{"formula": "Ru(C5H7O2)3 at the bare W(110) surface", "case": "molecularly adsorbed at 0.67 per nm²", "xc": "rev-vdW-DF2", "remark": "partly dissociated, with a bond stretched by over 18%; at best metastable, as a reacted form is lower in r2SCAN+rVV10", "shortest Ru(adsorbate)-W(surface) bond length [angstrom]": 2.66}